the reaction CHF2* → CF2* + H* on Ir(211)
functional: rev-vdW-DF2
remark: the saddle is mainly another motion than the bond's breaking
C-H bond length in the transition state (breaking bond): 1.16 Å
rigid-slab imaginary frequency at the first-order saddle point, given as a positive number: 60 cm-1
net atomic Bader charges summed over the adsorbate in the transition state: -0.22 e
ZPE correction to Ea,fwd: -0.04 eV

step in which adsorbed CH2CCHC and adsorbed O react to give adsorbed CHCCHC and adsorbed OH on Rh(111)
functional: rev-vdW-DF2
C-H bond length in the transition state (breaking bond): 1.39 Å
TS H···O distance (bond formation): 1.29 Å
rigid-slab imaginary frequency at the first-order saddle point, given as a positive number: 1657 cm-1
net atomic Bader charges summed over the adsorbate in the transition state: -1.08 e
ZPE correction to Ea,fwd: -0.17 eV

elementary step cyclo[C(CH)CHCHCHCHCH]* + O* -> cyclo[C(C)CHCHCHCHCH]* + OH* on the Mo(110) surface
functional: rev-vdW-DF2
C-H bond length in the transition state (breaking bond): 1.56 Å
TS H···O distance (bond formation): 1.23 Å
rigid-slab imaginary frequency at the first-order saddle point, given as a positive number: 1444 cm-1
net atomic Bader charges summed over the adsorbate in the transition state: -2.52 e
ZPE correction to Ea,fwd: -0.12 eV

reaction Ru(Me-amd)2(CO)2* + O* → Ru(CH3NC(CH3)NCH2)(Me-amd)(CO)2* + OH* on Ru(0001), Me-amd: N,N'-dimethylacetamidinate
functional: rev-vdW-DF2
C-H bond length in the transition state (breaking bond): 1.46 Å
TS H···O distance (bond formation): 1.27 Å
rigid-slab imaginary frequency at the first-order saddle point, given as a positive number: 1426 cm-1
net atomic Bader charges summed over the adsorbate in the transition state: -1.67 e
ZPE correction to Ea,fwd: -0.17 eV

CH3CHCH2(ads) → CH2CHCH2(ads) + H(ads) on NiAl(110) with mixed Al/Ni termination
functional: rev-vdW-DF2
C-H bond length in the transition state (breaking bond): 1.64 Å
rigid-slab imaginary frequency at the first-order saddle point, given as a positive number: 680 cm-1
net atomic Bader charges summed over the adsorbate in the transition state: -0.42 e
ZPE correction to Ea,fwd: -0.20 eV

the reaction CH2CCHCH* → CH2CCHC* + H* on Si-terminated PtSi(011) (axes b < a < c)
functional: rev-vdW-DF2
C-H bond length in the transition state (breaking bond): 1.74 Å
rigid-slab imaginary frequency at the first-order saddle point, given as a positive number: 740 cm-1
net atomic Bader charges summed over the adsorbate in the transition state: -1.30 e
ZPE correction to Ea,fwd: -0.16 eV

CH2NCH(ads) → CH2NC(ads) + H(ads) on Si-terminated NiSi2(111)
functional: rev-vdW-DF2
C-H bond length in the transition state (breaking bond): 1.57 Å
rigid-slab imaginary frequency at the first-order saddle point, given as a positive number: 1028 cm-1
net atomic Bader charges summed over the adsorbate in the transition state: -1.44 e
ZPE correction to Ea,fwd: -0.21 eV

reaction CH3CH2CH2(a) → CH3CH2CH(a) + H(a) on IrSi(011), Si termination, b < a < c axis convention
functional: rev-vdW-DF2
C-H bond length in the transition state (breaking bond): 1.67 Å
rigid-slab imaginary frequency at the first-order saddle point, given as a positive number: 644 cm-1
net atomic Bader charges summed over the adsorbate in the transition state: -0.62 e
ZPE correction to Ea,fwd: -0.12 eV

reaction cyclo[CH2CH2CH2CH2CH2CH]* → cyclo[CH2CH2CH2CH2CHCH]* + H* on Al-terminated γ-TiAl(110)
functional: rev-vdW-DF2
C-H bond length in the transition state (breaking bond): 1.47 Å
rigid-slab imaginary frequency at the first-order saddle point, given as a positive number: 1053 cm-1
net atomic Bader charges summed over the adsorbate in the transition state: -0.86 e
ZPE correction to Ea,fwd: -0.17 eV

reaction (Cp)* → cyclo[CCHCHCHCH]* + H* on Ni/Si-terminated NiSi(111) precovered with 13.0 Si per nm², supercell area of 1.16 nm²
functional: rev-vdW-DF2
C-H bond length in the transition state (breaking bond): 1.81 Å
rigid-slab imaginary frequency at the first-order saddle point, given as a positive number: 497 cm-1
net atomic Bader charges summed over the adsorbate in the transition state: -1.38 e
ZPE correction to Ea,fwd: -0.22 eV

CHCHCHCHCH(ads) → CHCHCHCCH(ads) + H(ads) on hexagonal MoSi2(10-11) (Si termination)
functional: rev-vdW-DF2
C-H bond length in the transition state (breaking bond): 1.63 Å
rigid-slab imaginary frequency at the first-order saddle point, given as a positive number: 932 cm-1
net atomic Bader charges summed over the adsorbate in the transition state: -2.94 e
ZPE correction to Ea,fwd: -0.21 eV

step in which adsorbed CH3CN and adsorbed O react to give adsorbed CH2CN and adsorbed OH on Ni(111)
functional: rev-vdW-DF2
C-H bond length in the transition state (breaking bond): 1.49 Å
TS H···O distance (bond formation): 1.17 Å
rigid-slab imaginary frequency at the first-order saddle point, given as a positive number: 1171 cm-1
net atomic Bader charges summed over the adsorbate in the transition state: -1.20 e
ZPE correction to Ea,fwd: -0.15 eV

CH2CC(ads) → CHCC(ads) + H(ads) on IrAl(110) with mixed Al/Ir termination
functional: rev-vdW-DF2
C-H bond length in the transition state (breaking bond): 1.60 Å
rigid-slab imaginary frequency at the first-order saddle point, given as a positive number: 898 cm-1
net atomic Bader charges summed over the adsorbate in the transition state: -1.39 e
ZPE correction to Ea,fwd: -0.15 eV

CH3CHCH2(ads) → CH3CHCH(ads) + H(ads) on Al-terminated Al3Ti(110)
functional: rev-vdW-DF2
C-H bond length in the transition state (breaking bond): 1.53 Å
rigid-slab imaginary frequency at the first-order saddle point, given as a positive number: 739 cm-1
net atomic Bader charges summed over the adsorbate in the transition state: -1.51 e
ZPE correction to Ea,fwd: -0.15 eV

CH2CCCCH2(ads) → CH2CCCCH(ads) + H(ads) on CoSi2(110) with mixed Co/Si termination
functional: rev-vdW-DF2
C-H bond length in the transition state (breaking bond): 1.73 Å
rigid-slab imaginary frequency at the first-order saddle point, given as a positive number: 742 cm-1
net atomic Bader charges summed over the adsorbate in the transition state: -2.70 e
ZPE correction to Ea,fwd: -0.12 eV

CH3CH(CH3)NC(CH3)O(ads) → CH3CH(CH2)NC(CH3)O(ads) + H(ads) on the Co(0001) surface
functional: rev-vdW-DF2
C-H bond length in the transition state (breaking bond): 1.58 Å
rigid-slab imaginary frequency at the first-order saddle point, given as a positive number: 934 cm-1
net atomic Bader charges summed over the adsorbate in the transition state: -0.76 e
ZPE correction to Ea,fwd: -0.16 eV

H atom transfer from adsorbed CH3 to the Al-terminated θ-CuAl2(001) surface, leaving CH2*
functional: rev-vdW-DF2
C-H bond length in the transition state (breaking bond): 1.74 Å
rigid-slab imaginary frequency at the first-order saddle point, given as a positive number: 1087 cm-1
net atomic Bader charges summed over the adsorbate in the transition state: -1.42 e
ZPE correction to Ea,fwd: -0.16 eV

dissociation of adsorbed CH3CH2CH2 into adsorbed CH3CHCH2 and an adsorbed H atom on Si-terminated MnP-type RhSi(011) (axes b < a < c)
functional: rev-vdW-DF2
C-H bond length in the transition state (breaking bond): 2.01 Å
rigid-slab imaginary frequency at the first-order saddle point, given as a positive number: 182 cm-1
net atomic Bader charges summed over the adsorbate in the transition state: -0.28 e
ZPE correction to Ea,fwd: -0.18 eV

CH3CH2CH2CH3(a) → CH3CH2CH2CH2(a) + H(a) on the (110) face of CsCl-prototype RuSi terminated by both Ru and Si
functional: rev-vdW-DF2
C-H bond length in the transition state (breaking bond): 1.77 Å
rigid-slab imaginary frequency at the first-order saddle point, given as a positive number: 562 cm-1
net atomic Bader charges summed over the adsorbate in the transition state: -0.22 e
ZPE correction to Ea,fwd: -0.12 eV

reaction Cu(hfac)2* → Cu(CF3C(O)CC(CF3)O)(hfac)* + H* on Cu(111), hfac: hexafluoroacetylacetonate
functional: rev-vdW-DF2
remark: the barrier may be too low, as DFT didn't follow the whole path
C-H bond length in the transition state (breaking bond): 1.66 Å
rigid-slab imaginary frequency at the first-order saddle point, given as a positive number: 858 cm-1
net atomic Bader charges summed over the adsorbate in the transition state: -1.24 e
ZPE correction to Ea,fwd: -0.22 eV

CH2CHCHC(ads) → CHCHCHC(ads) + H(ads) on Al-terminated RuAl(100)
functional: rev-vdW-DF2
C-H bond length in the transition state (breaking bond): 1.45 Å
rigid-slab imaginary frequency at the first-order saddle point, given as a positive number: 1015 cm-1
net atomic Bader charges summed over the adsorbate in the transition state: -2.60 e
ZPE correction to Ea,fwd: -0.18 eV